Calculated properties

beta-Si3N4 [P63/m], Si on N's site next to interstitial H, charge -1, spin 1/2, on the N site with 3 Si at a mean 1.74 Å, about C1 symmetry, nucleus: Si with 3 N at 1.77 to 1.78 Å and 1 Si at 2.22 Å, 2.22 Å from the atom with the most spin by r²SCAN on HSE06 geometries (remark: this charge is never the stable one) -> local spin population from Voronoi analysis 0.203 electrons
4H-SiC [P63mc], vacancy of Si, 4H polytype, charge -1, spin 3/2, on the hexagonal site of Si, about C3v symmetry, nucleus: Si with 4 C at 1.88 to 1.89 Å, 4.74 Å from the atom with the most spin, mean of 3 alike by r²SCAN on HSE06 geometries -> local spin population from Voronoi analysis -0.001 electrons
m-HfO<sub>2</sub>, O–Si defect pair (O<sub>i</sub>–Si<sub>Hf</sub>), charge +1, spin 1/2, about C1 symmetry, nucleus: Si with 6 O at 1.72 to 1.88 Å, part of the defect, 1.83 Å from the atom with the most spin by r²SCAN on HSE06 geometries -> local spin population from Voronoi analysis -0.008 electrons
diamond cubic Si [Fd-3m], Sb on Si's site next to a vacancy of Si, charge -2, spin 1/2, about D3d symmetry, nucleus: Si with 4 Si at 2.36 to 2.39 Å, 2.39 Å from the atom with the most spin, mean of 6 alike by hybrid DFT (HSE06) (remark: probably depends on the cell's size; sensitive to the k-mesh) -> local spin population from Voronoi analysis 0.024 electrons, site-projected net spin of s character (PAW sphere) 0.002 electrons, atomic p spin population ρ<sub>p</sub> (PAW sphere) 0.007 electrons, d-projected spin magnetization within the atom's PAW sphere 0.001 electrons
low quartz (SiO<sub>2</sub>), Sc replacing Si, charge 0, spin 1/2, about C1 symmetry, nucleus: Sc with 4 O at 1.89 to 2.11 Å, part of the defect, 2.11 Å from the atom with the most spin by hybrid DFT (HSE06) (remark: HSE06, which gave the structure, may spread the hole too far) -> local spin population from Voronoi analysis -0.017 electrons, site-projected net spin of s character (PAW sphere) -0.002 electrons, atomic p spin population ρ<sub>p</sub> (PAW sphere) -0.003 electrons, d-projected spin magnetization within the atom's PAW sphere -0.018 electrons
HfZrO<sub>4</sub> [Pc, No. 7], H–C defect pair (H<sub>i</sub>–C<sub>O</sub>), polar orthorhombic phase, Hf and Zr in alternate (001) planes, charge 0, spin 1/2, on the O site with 2 Hf and 1 Zr at a mean 2.11 Å, about C1 symmetry, nucleus: Hf with 6 O at 2.07 to 2.23 Å, 1 C at 2.15 Å and 1 H at 2.54 Å, 2.15 Å from the atom with the most spin by hybrid DFT (HSE06) (remark: this charge is never the stable one) -> local spin population from Voronoi analysis 0.004 electrons, site-projected net spin of s character (PAW sphere) -0.001 electrons, d-projected spin magnetization within the atom's PAW sphere -0.001 electrons
GaP, Ga vacancy, charge -1, spin 1, about C3v symmetry, nucleus: Ga with 4 P at 2.36 to 2.37 Å, 4.58 Å from the atom with the most spin, mean of 6 alike by PBEsol on HSE06 geometries -> local spin population from Voronoi analysis 0.000 electrons
zinc-blende SiGe, Ge vacancy, an ordered alloy, charge -2, spin 1, about D2d symmetry, nucleus: Ge with 4 Si at 2.40 to 2.43 Å, 2.43 Å from the atom with the most spin, mean of 8 alike by PBEsol on HSE06 geometries (remark: a lower, rearranged state exists; the state is in doubt) -> local spin population from Voronoi analysis 0.023 electrons
A-type La<sub>2</sub>O<sub>3</sub>, O self-interstitial, charge -1, spin 1/2, about C2h symmetry, nucleus: La with 8 O at 2.35 to 2.85 Å, 2.65 Å from the atom with the most spin, mean of 4 alike by PBEsol on HSE06 geometries (remark: this charge is never the stable one) -> local spin population from Voronoi analysis -0.004 electrons